Calculated properties

According to PET-MAD-S 1.6+D3(BJ) (machine-learned potential), Sc5Al2InN8 (space group Cmm2, orthorhombic) has a highest zone-centre vibration of the computed cell of 725.9 cm⁻¹ and an energy of mixing from Sc5Al3N8 and Sc5In3N8 in the Cmm2 structure of 33.04 meV/atom.